First-principles data

1. reaction Mo(C6H6)(CO)3(g) + O3(g) → Mo(s) + C6H6(g) + 3 CO2(g): CCSD(T) with measured sublimation enthalpies enthalpy of reaction at 298 K -9.45 eV
2. gas-phase reaction TiF4(NMe3) → TiF4 + NMe3: a collision-limit estimate on PBE0-D3(BJ) (remark: not checked against measurements) common logarithm of an upper bound on the high-pressure-limit rate constant in s⁻¹ at 200 °C 9.0, common logarithm of an upper bound on the high-pressure-limit rate constant in s⁻¹ at 300 °C 10.6, common logarithm of an upper bound on the high-pressure-limit rate constant in s⁻¹ at 400 °C 11.7
3. P42/nmc-phase ZrO2 with 3.12% La and 3.12% Al cation substitution, compensated by vacancies on 1.56% of the O sites, fully relaxed, single Zr30LaAlO63 SQS: HSE (remark: not checked against measurements; the tetragonal cell is distorted, and is tetragonal only on average) mean high-frequency relative permittivity 4.63
4. a-InGaZnO4 cooled at a rate of 3 × 10¹² K/s, Ga atom (bonded to 5 O; 2.60 Å from the defect) at interstitial H (charge -1; as a hydroxyl; nearest metals Ga at 2.6 Å, Ga at 2.6 Å, Zn at 3.1 Å, Zn at 3.1 Å and Zn at 3.2 Å): HSE06 on r2SCAN geometries (remark: such values missed their lab check; a learned potential made the glass; metals trap two of the electrons, and in HSE06 such forms are almost never as stable as charge +1; includes a lasting rearrangement of the glass) ⁷¹Ga quadrupolar coupling constant C_Q 29.0 MHz
5. CH3C(CH3)NCHCH adsorbed on the Si-terminated NiSi2(111) surface: rev-vdW-DF2 q_ads (Bader) -1.84 e, work-function difference between the surface with and without the adsorbate, one adsorbate per 1.15 nm² -0.72 eV, top harmonic vibrational frequency of the adsorbed species 3064 cm-1
6. beta-Si3N4, Mn_Si center, charge -1, spin 2, about Cs symmetry, nucleus: Si with 4 N at 1.69 to 1.75 Å, 3.1 Å from the atom with the most spin, mean of 2 alike: r2SCAN on HSE06 geometries spin-up minus spin-down electron count in the atom's Voronoi cell 0.013 electrons
7. wurtzite GaN, Mo_i center, growth conditions chosen to minimise the dopant's formation energy, Mo chemical potential -0.16 eV referenced to the element: r2SCAN with HSE06 band edges (remark: a lower state may be missing; not checked against measurements) formation energy E_f of the defect with charge +2 for a Fermi level at the top of the valence band 4.26 eV, formation energy E_f of the defect with charge +1 for a Fermi level at the top of the valence band 6.71 eV, defect formation enthalpy with the Fermi energy at midgap 7.47 eV
8. bare Cu(111), reaction Hf(NMe2)4 → Hf(NMe2)3* + NMe2* (Hf(NMe2)4 = tetrakis(dimethylamido)hafnium) at a full inhibitor layer of butylamine (bound by BuNH2 → C4H10N* + ½ H2; 6.1 per nm²), 1.48 nm² cell, gas at 10 Pa: transition-state theory on optB88-vdW//r2SCAN+rVV10 (remark: not checked against measurements; a surface atom is drawn up, over an unknown barrier; from a constrained structure, not a true saddle; its electronic state is in doubt; the final products' energy is unknown; with estimated vibrations) log10 of the net rate per site in s⁻¹ at 150 °C, ignoring competing reactions -41.4, log10 of the net rate per site in s⁻¹ at 250 °C, ignoring competing reactions -34.6, log10 of the net rate per site in s⁻¹ at 350 °C, ignoring competing reactions -29.8